Relaxed structures from a DFT study of N2H4 adsorbed on Rh(211) precovered with 1.7 (Cp) per nm²

They can include metastable forms and reference structures, such as a clean host or a free molecule. Learned potentials proposed many of the starting structures, and made any amorphous part.

A slab (C15H19N2Rh120), relaxed in rev-vdW-DF2 with the first 60 atoms held:
156
Lattice="13.4753 0 0 -2.6951 13.2031 0 0 0 25" pbc="T T F"
Rh 6.738 0 6
Rh -0.27 1.32 6
Rh 6.199 2.641 6
Rh -0.808 3.961 6
Rh 5.66 5.281 6
Rh -1.347 6.601 6
Rh 5.121 7.922 6
Rh -1.887 9.242 6
Rh 4.582 10.562 6
Rh -2.426 11.883 6
Rh 2.156 0.44 6.778
Rh 8.624 1.76 6.778
Rh 1.617 3.081 6.778
Rh 8.085 4.401 6.778
Rh 1.078 5.721 6.778
Rh 7.546 7.042 6.778
Rh 0.539 8.362 6.778
Rh 7.007 9.682 6.778
Rh 0 11.002 6.778
Rh 6.468 12.323 6.778
Rh 11.05 0.88 7.556
Rh 4.043 2.2 7.556
Rh 10.511 3.521 7.556
Rh 3.504 4.841 7.556
Rh 9.972 6.161 7.556
Rh 2.965 7.482 7.556
Rh 9.433 8.802 7.556
Rh 2.426 10.122 7.556
Rh 8.894 11.443 7.556
Rh 1.887 12.763 7.556
Rh 0 0 8.334
Rh 6.468 1.32 8.334
Rh -0.539 2.641 8.334
Rh 5.929 3.961 8.334
Rh -1.078 5.281 8.334
Rh 5.39 6.601 8.334
Rh -1.617 7.922 8.334
Rh 4.851 9.242 8.334
Rh -2.156 10.562 8.334
Rh 4.312 11.883 8.334
Rh 8.894 0.44 9.112
Rh 1.887 1.76 9.112
Rh 8.355 3.081 9.112
Rh 1.347 4.401 9.112
Rh 7.816 5.721 9.112
Rh 0.808 7.042 9.112
Rh 7.277 8.362 9.112
Rh 0.27 9.682 9.112
Rh 6.738 11.002 9.112
Rh -0.269 12.323 9.112
Rh 4.312 0.88 9.89
Rh 10.78 2.2 9.89
Rh 3.773 3.521 9.89
Rh 10.241 4.841 9.89
Rh 3.234 6.161 9.89
Rh 9.702 7.482 9.89
Rh 2.695 8.802 9.89
Rh 9.163 10.122 9.89
Rh 2.156 11.443 9.89
Rh 8.624 12.763 9.89
Rh 5.638 5.272 10.643
Rh 5.118 7.926 10.637
Rh 4.565 10.569 10.649
Rh 13.189 1.311 10.659
Rh 6.178 2.634 10.657
Rh 12.644 3.961 10.666
Rh 12.108 6.603 10.688
Rh 11.569 9.242 10.68
Rh 11.039 11.878 10.659
Rh 4.03 13.198 10.662
Rh 2.143 0.42 11.411
Rh 8.607 1.748 11.392
Rh 1.584 3.068 11.393
Rh 8.056 4.392 11.397
Rh 1.038 5.717 11.399
Rh 7.515 7.048 11.406
Rh 0.5 8.364 11.405
Rh 6.981 9.692 11.429
Rh -0.014 11.004 11.413
Rh 6.461 12.305 11.415
Rh 11.059 0.865 12.194
Rh 4.041 2.181 12.187
Rh 10.521 3.519 12.179
Rh 3.486 4.849 12.183
Rh 9.972 6.17 12.169
Rh 2.949 7.491 12.17
Rh 9.444 8.823 12.208
Rh 2.425 10.128 12.211
Rh 8.899 11.441 12.19
Rh 1.889 12.759 12.191
Rh 6.456 1.312 13.022
Rh 12.927 2.629 13.025
Rh 5.914 3.946 13.029
Rh 5.37 6.596 12.988
Rh 4.837 9.261 12.976
Rh -2.151 10.582 13.025
Rh 4.324 11.896 13.031
Rh -2.686 13.2 13.039
Rh 12.391 5.254 13.253
Rh 11.842 7.949 13.252
Rh 8.858 0.466 13.677
Rh 1.859 1.777 13.677
Rh 8.301 3.066 13.697
Rh 1.36 4.379 13.682
Rh 7.732 5.697 13.694
Rh 0.798 7.032 13.717
Rh 7.216 8.337 13.694
Rh 0.301 9.682 13.678
Rh -0.319 12.315 13.837
Rh 6.674 10.995 13.854
Rh 10.697 2.202 14.403
Rh 3.72 3.523 14.402
Rh 10.088 4.82 14.425
Rh 3.257 6.124 14.448
Rh 9.551 7.407 14.42
Rh 4.246 0.898 14.469
Rh 2.724 8.795 14.471
Rh 9.092 10.102 14.469
Rh 2.12 11.431 14.476
Rh 8.556 12.778 14.464
C -0.901 5.494 15.473
C -0.255 6.836 15.482
C -1.382 7.809 15.466
H 5.032 8.556 15.47
H -0.332 4.623 15.816
H -1.212 8.838 15.807
C 11.19 5.656 15.977
C 10.887 7.11 15.975
N 4.175 8.342 16.031
C 6.862 11.057 16.017
C -0.163 12.341 16
N 4.165 6.893 16.225
H 0.554 7.006 16.219
C 3.116 0.47 16.275
H 5.124 6.533 16.345
C 7.937 10.071 16.292
H 5.829 10.869 16.34
C 0.921 11.371 16.282
H -1.198 12.12 16.286
C 7.469 12.382 16.287
H 9.571 0.045 16.582
C 4.513 0.319 16.572
H 2.506 1.33 16.557
H 7.734 9.043 16.597
H 0.725 10.34 16.579
C 9.159 10.776 16.563
C 2.128 12.093 16.575
C 8.868 12.21 16.563
H 10.846 5.03 16.815
H 10.33 7.546 16.819
H 4.223 8.839 16.931
H 5.149 1.07 17.041
H 10.046 10.348 17.035
H 9.518 12.954 17.025
H 3.601 6.675 17.053
H 3.014 11.683 17.061

A slab (C15H19N2Rh120), relaxed in rev-vdW-DF2 with the first 60 atoms held:
156
Lattice="13.4753 0 0 -2.6951 13.2031 0 0 0 25" pbc="T T F"
Rh 6.738 0 6
Rh -0.27 1.32 6
Rh 6.199 2.641 6
Rh -0.808 3.961 6
Rh 5.66 5.281 6
Rh -1.347 6.601 6
Rh 5.121 7.922 6
Rh -1.887 9.242 6
Rh 4.582 10.562 6
Rh -2.426 11.883 6
Rh 2.156 0.44 6.778
Rh 8.624 1.76 6.778
Rh 1.617 3.081 6.778
Rh 8.085 4.401 6.778
Rh 1.078 5.721 6.778
Rh 7.546 7.042 6.778
Rh 0.539 8.362 6.778
Rh 7.007 9.682 6.778
Rh 0 11.002 6.778
Rh 6.468 12.323 6.778
Rh 11.05 0.88 7.556
Rh 4.043 2.2 7.556
Rh 10.511 3.521 7.556
Rh 3.504 4.841 7.556
Rh 9.972 6.161 7.556
Rh 2.965 7.482 7.556
Rh 9.433 8.802 7.556
Rh 2.426 10.122 7.556
Rh 8.894 11.443 7.556
Rh 1.887 12.763 7.556
Rh 0 0 8.334
Rh 6.468 1.32 8.334
Rh -0.539 2.641 8.334
Rh 5.929 3.961 8.334
Rh -1.078 5.281 8.334
Rh 5.39 6.601 8.334
Rh -1.617 7.922 8.334
Rh 4.851 9.242 8.334
Rh -2.156 10.562 8.334
Rh 4.312 11.883 8.334
Rh 8.894 0.44 9.112
Rh 1.887 1.76 9.112
Rh 8.355 3.081 9.112
Rh 1.347 4.401 9.112
Rh 7.816 5.721 9.112
Rh 0.808 7.042 9.112
Rh 7.277 8.362 9.112
Rh 0.27 9.682 9.112
Rh 6.738 11.002 9.112
Rh -0.269 12.323 9.112
Rh 4.312 0.88 9.89
Rh 10.78 2.2 9.89
Rh 3.773 3.521 9.89
Rh 10.241 4.841 9.89
Rh 3.234 6.161 9.89
Rh 9.702 7.482 9.89
Rh 2.695 8.802 9.89
Rh 9.163 10.122 9.89
Rh 2.156 11.443 9.89
Rh 8.624 12.763 9.89
Rh 5.104 7.908 10.649
Rh 4.564 10.564 10.649
Rh 6.72 0.004 10.661
Rh 13.194 1.319 10.664
Rh 6.187 2.637 10.671
Rh 12.651 3.954 10.667
Rh 5.646 5.274 10.66
Rh 12.114 6.601 10.654
Rh 11.566 9.239 10.659
Rh 11.031 11.884 10.663
Rh 2.143 0.449 11.417
Rh 8.616 1.756 11.421
Rh 1.607 3.065 11.415
Rh 8.07 4.403 11.426
Rh 1.056 5.708 11.399
Rh 7.526 7.01 11.43
Rh 0.515 8.362 11.392
Rh 6.976 9.675 11.402
Rh -0.031 11.007 11.402
Rh 6.441 12.334 11.417
Rh 11.054 0.882 12.192
Rh 4.049 2.196 12.2
Rh 10.516 3.52 12.217
Rh 3.509 4.825 12.196
Rh 9.974 6.16 12.183
Rh 2.955 7.488 12.19
Rh 9.43 8.784 12.191
Rh 2.417 10.131 12.177
Rh 8.895 11.454 12.193
Rh 1.884 12.766 12.227
Rh 0.002 0.009 13.033
Rh 6.473 1.322 13.035
Rh -0.538 2.644 13.038
Rh 5.924 3.96 13.026
Rh 12.394 5.29 13.025
Rh 5.378 6.593 13.025
Rh -1.614 7.916 13.041
Rh 4.833 9.239 12.994
Rh 11.313 10.557 13.041
Rh 4.306 11.889 13.022
Rh 8.332 3.078 13.668
Rh 1.317 4.43 13.678
Rh 0.79 7.056 13.693
Rh 7.234 8.385 13.67
Rh 0.244 9.668 13.697
Rh 6.709 10.972 13.68
Rh -0.294 12.29 13.681
Rh 8.837 0.407 13.833
Rh 1.829 1.755 13.825
Rh 7.753 5.722 13.899
Rh 10.236 4.856 14.442
Rh 3.166 6.168 14.41
Rh 9.102 10.111 14.395
Rh 2.128 11.438 14.444
Rh 4.245 0.854 14.48
Rh 10.711 2.174 14.475
Rh 3.702 3.54 14.478
Rh 9.644 7.515 14.473
Rh 2.689 8.752 14.453
Rh 8.571 12.718 14.47
H 4.503 9.973 15.73
C 8.999 0.37 15.991
C 1.957 1.792 15.988
C 7.947 5.063 16.035
C 7.435 6.399 15.986
H 6.381 6.661 16.095
H 7.325 4.177 16.178
N 3.61 9.687 16.176
H 7.966 0.141 16.284
C 3.028 0.81 16.273
H 0.918 1.578 16.262
C 9.558 1.711 16.262
C 2.553 3.117 16.271
C 8.542 7.322 16.311
C 7.406 12.624 16.282
C 9.389 5.117 16.352
N 2.838 10.899 16.423
H 8.921 2.544 16.55
C 9.726 6.533 16.514
C 11.293 0.166 16.576
C 4.241 1.517 16.581
C 10.956 1.589 16.572
C 3.945 2.95 16.58
H 1.95 3.981 16.553
H 7.233 11.588 16.578
H 0.113 12.983 16.557
H 8.372 8.31 16.742
H 3.391 11.6 16.936
H 9.87 4.357 16.976
H 10.628 6.875 17.02
H 3.801 9.164 17.041
H 2.019 10.633 16.979
H 9.495 12.966 17.047
H 5.117 1.098 17.079
H 11.569 2.35 17.058
H 4.578 3.691 17.071

A slab (C15H19N2Rh120), relaxed in rev-vdW-DF2 with the first 60 atoms held:
156
Lattice="13.4753 0 0 -2.6951 13.2031 0 0 0 25" pbc="T T F"
Rh 6.738 0 6
Rh -0.27 1.32 6
Rh 6.199 2.641 6
Rh -0.808 3.961 6
Rh 5.66 5.281 6
Rh -1.347 6.601 6
Rh 5.121 7.922 6
Rh -1.887 9.242 6
Rh 4.582 10.562 6
Rh -2.426 11.883 6
Rh 2.156 0.44 6.778
Rh 8.624 1.76 6.778
Rh 1.617 3.081 6.778
Rh 8.085 4.401 6.778
Rh 1.078 5.721 6.778
Rh 7.546 7.042 6.778
Rh 0.539 8.362 6.778
Rh 7.007 9.682 6.778
Rh 0 11.002 6.778
Rh 6.468 12.323 6.778
Rh 11.05 0.88 7.556
Rh 4.043 2.2 7.556
Rh 10.511 3.521 7.556
Rh 3.504 4.841 7.556
Rh 9.972 6.161 7.556
Rh 2.965 7.482 7.556
Rh 9.433 8.802 7.556
Rh 2.426 10.122 7.556
Rh 8.894 11.443 7.556
Rh 1.887 12.763 7.556
Rh 0 0 8.334
Rh 6.468 1.32 8.334
Rh -0.539 2.641 8.334
Rh 5.929 3.961 8.334
Rh -1.078 5.281 8.334
Rh 5.39 6.601 8.334
Rh -1.617 7.922 8.334
Rh 4.851 9.242 8.334
Rh -2.156 10.562 8.334
Rh 4.312 11.883 8.334
Rh 8.894 0.44 9.112
Rh 1.887 1.76 9.112
Rh 8.355 3.081 9.112
Rh 1.347 4.401 9.112
Rh 7.816 5.721 9.112
Rh 0.808 7.042 9.112
Rh 7.277 8.362 9.112
Rh 0.27 9.682 9.112
Rh 6.738 11.002 9.112
Rh -0.269 12.323 9.112
Rh 4.312 0.88 9.89
Rh 10.78 2.2 9.89
Rh 3.773 3.521 9.89
Rh 10.241 4.841 9.89
Rh 3.234 6.161 9.89
Rh 9.702 7.482 9.89
Rh 2.695 8.802 9.89
Rh 9.163 10.122 9.89
Rh 2.156 11.443 9.89
Rh 8.624 12.763 9.89
Rh 13.194 1.319 10.653
Rh 6.189 2.635 10.652
Rh 12.645 3.958 10.654
Rh 5.642 5.28 10.652
Rh 12.108 6.603 10.665
Rh 5.108 7.921 10.658
Rh 11.577 9.241 10.665
Rh 4.572 10.56 10.668
Rh 11.037 11.875 10.665
Rh 4.029 13.199 10.658
Rh 2.131 0.433 11.418
Rh 8.603 1.73 11.426
Rh 1.592 3.069 11.403
Rh 8.056 4.395 11.399
Rh 1.044 5.725 11.394
Rh 7.52 7.052 11.413
Rh 0.523 8.373 11.416
Rh 7 9.678 11.418
Rh -0.012 10.986 11.414
Rh 6.454 12.325 11.425
Rh 11.047 0.879 12.185
Rh 4.019 2.182 12.185
Rh 10.506 3.503 12.193
Rh 3.495 4.846 12.166
Rh 9.974 6.174 12.194
Rh 2.964 7.501 12.191
Rh 9.437 8.806 12.194
Rh 2.431 10.123 12.196
Rh 8.899 11.438 12.22
Rh 1.891 12.741 12.197
Rh 6.447 1.318 13.018
Rh 12.917 2.645 13.004
Rh 5.905 3.959 13.023
Rh 12.39 5.28 13.036
Rh 5.378 6.605 13.035
Rh -1.609 7.932 13.035
Rh 4.855 9.243 13.028
Rh -2.149 10.562 13.043
Rh 4.307 11.882 13.024
Rh 10.762 13.199 12.999
Rh 8.309 3.102 13.666
Rh 1.335 4.397 13.686
Rh 7.788 5.691 13.671
Rh 0.797 7.004 13.679
Rh 6.712 10.998 13.667
Rh -0.287 12.342 13.68
Rh 1.835 1.764 13.801
Rh 7.219 8.331 13.82
Rh 0.222 9.675 13.849
Rh 8.823 0.442 13.889
Rh 4.265 0.896 14.414
Rh 3.737 3.519 14.406
Rh 10.181 4.831 14.397
Rh 3.187 6.112 14.406
Rh 8.603 12.777 14.443
Rh 10.722 2.231 14.487
Rh 9.646 7.438 14.467
Rh 2.649 8.757 14.463
Rh 9.092 10.096 14.481
Rh 2.101 11.453 14.485
H 0.11 2.193 15.678
H 13.45 0.005 15.835
N 1.012 1.697 15.765
C 8.475 1.121 15.968
C 7.358 8.282 15.98
C 0.408 9.693 16.017
C 6.304 12.992 16.021
H 7.42 1.378 16.073
H 5.688 12.101 16.162
H -1.142 13.034 16.163
C 9.571 2.052 16.308
C 8.454 7.329 16.269
H 6.325 8.041 16.254
C 1.458 8.683 16.275
H -0.631 9.5 16.311
C 7.919 9.62 16.259
C 1.045 10.999 16.31
N 0.741 0.421 16.405
H 1.606 2.242 16.4
C 7.742 13.055 16.353
C 10.756 1.273 16.533
H 7.285 10.455 16.548
H 8.267 6.294 16.558
H 1.225 7.654 16.552
C 9.646 8.067 16.578
C 2.696 9.352 16.565
C 9.314 9.492 16.578
C 2.44 10.791 16.575
H 9.383 3.037 16.737
H 0.484 11.86 16.673
H 3.567 8.896 17.036
H 8.212 12.302 16.994
H 11.623 1.608 17.102
H 10.536 7.659 17.058
H 9.921 10.245 17.083
H 3.103 11.513 17.053

A slab (C15H19N2Rh120), relaxed in rev-vdW-DF2 with the first 60 atoms held:
156
Lattice="13.4753 0 0 -2.6951 13.2031 0 0 0 25" pbc="T T F"
Rh 6.738 0 6
Rh -0.27 1.32 6
Rh 6.199 2.641 6
Rh -0.808 3.961 6
Rh 5.66 5.281 6
Rh -1.347 6.601 6
Rh 5.121 7.922 6
Rh -1.887 9.242 6
Rh 4.582 10.562 6
Rh -2.426 11.883 6
Rh 2.156 0.44 6.778
Rh 8.624 1.76 6.778
Rh 1.617 3.081 6.778
Rh 8.085 4.401 6.778
Rh 1.078 5.721 6.778
Rh 7.546 7.042 6.778
Rh 0.539 8.362 6.778
Rh 7.007 9.682 6.778
Rh 0 11.002 6.778
Rh 6.468 12.323 6.778
Rh 11.05 0.88 7.556
Rh 4.043 2.2 7.556
Rh 10.511 3.521 7.556
Rh 3.504 4.841 7.556
Rh 9.972 6.161 7.556
Rh 2.965 7.482 7.556
Rh 9.433 8.802 7.556
Rh 2.426 10.122 7.556
Rh 8.894 11.443 7.556
Rh 1.887 12.763 7.556
Rh 0 0 8.334
Rh 6.468 1.32 8.334
Rh -0.539 2.641 8.334
Rh 5.929 3.961 8.334
Rh -1.078 5.281 8.334
Rh 5.39 6.601 8.334
Rh -1.617 7.922 8.334
Rh 4.851 9.242 8.334
Rh -2.156 10.562 8.334
Rh 4.312 11.883 8.334
Rh 8.894 0.44 9.112
Rh 1.887 1.76 9.112
Rh 8.355 3.081 9.112
Rh 1.347 4.401 9.112
Rh 7.816 5.721 9.112
Rh 0.808 7.042 9.112
Rh 7.277 8.362 9.112
Rh 0.27 9.682 9.112
Rh 6.738 11.002 9.112
Rh -0.269 12.323 9.112
Rh 4.312 0.88 9.89
Rh 10.78 2.2 9.89
Rh 3.773 3.521 9.89
Rh 10.241 4.841 9.89
Rh 3.234 6.161 9.89
Rh 9.702 7.482 9.89
Rh 2.695 8.802 9.89
Rh 9.163 10.122 9.89
Rh 2.156 11.443 9.89
Rh 8.624 12.763 9.89
Rh 4.562 10.563 10.648
Rh 6.719 0.004 10.653
Rh 13.19 1.321 10.664
Rh 6.185 2.639 10.668
Rh 12.654 3.959 10.665
Rh 5.654 5.278 10.656
Rh 12.118 6.597 10.66
Rh 5.103 7.906 10.652
Rh 11.567 9.236 10.658
Rh 11.028 11.88 10.656
Rh 2.139 0.445 11.394
Rh 8.604 1.754 11.428
Rh 1.6 3.094 11.423
Rh 8.069 4.404 11.431
Rh 1.064 5.699 11.434
Rh 7.535 7.014 11.426
Rh 0.52 8.351 11.398
Rh 6.976 9.675 11.402
Rh -0.03 10.994 11.392
Rh 6.438 12.333 11.418
Rh 11.051 0.884 12.191
Rh 4.041 2.22 12.205
Rh 10.514 3.52 12.215
Rh 3.507 4.845 12.188
Rh 9.978 6.16 12.187
Rh 2.961 7.468 12.22
Rh 9.433 8.783 12.192
Rh 2.422 10.114 12.178
Rh 8.892 11.455 12.191
Rh 1.88 12.75 12.2
Rh -0.001 -0.001 13.028
Rh 6.46 1.319 13.039
Rh 12.932 2.638 13.027
Rh 5.919 3.973 13.024
Rh 12.394 5.282 13.022
Rh 5.388 6.593 13.019
Rh -1.616 7.923 13.038
Rh 4.836 9.235 12.991
Rh 11.315 10.563 13.043
Rh 4.302 11.886 13.018
Rh 1.869 1.722 13.672
Rh 8.327 3.078 13.671
Rh 0.785 7.078 13.68
Rh 7.239 8.386 13.671
Rh 0.24 9.688 13.695
Rh 6.707 10.971 13.681
Rh -0.296 12.309 13.69
Rh 8.835 0.407 13.828
Rh 1.289 4.386 13.888
Rh 7.753 5.724 13.901
Rh 4.248 0.841 14.413
Rh 10.232 4.853 14.444
Rh 9.104 10.114 14.395
Rh 2.127 11.482 14.45
Rh 10.708 2.177 14.473
Rh 3.752 3.478 14.461
Rh 3.199 6.175 14.465
Rh 9.647 7.516 14.476
Rh 2.674 8.796 14.456
Rh 8.569 12.719 14.468
H 4.545 10.001 15.644
C 8.994 0.373 15.987
C 1.339 3.635 15.995
C 1.053 5.037 15.998
C 7.944 5.069 16.037
C 7.434 6.407 15.987
H 0.591 2.848 16.105
H 0.057 5.467 16.119
H 6.381 6.672 16.092
N 3.667 9.747 16.14
H 7.321 4.185 16.181
H 7.962 0.147 16.282
C 9.551 1.715 16.259
C 2.765 3.448 16.329
C 2.296 5.765 16.329
C 8.542 7.329 16.312
C 7.403 12.629 16.279
C 9.386 5.121 16.355
N 2.938 10.985 16.388
H 8.912 2.546 16.547
C 3.338 4.768 16.505
C 9.724 6.538 16.518
C 11.288 0.172 16.574
C 10.948 1.595 16.571
H 7.231 11.592 16.575
H 8.372 8.318 16.742
H 3.537 11.698 16.828
H 3.12 2.563 16.862
H 2.27 6.708 16.882
H 9.861 4.362 16.984
H 4.284 4.956 17.011
H 10.622 6.88 17.031
H 3.895 9.251 17.014
H 2.147 10.771 17.003
H 9.493 12.974 17.04
H 11.556 2.354 17.066
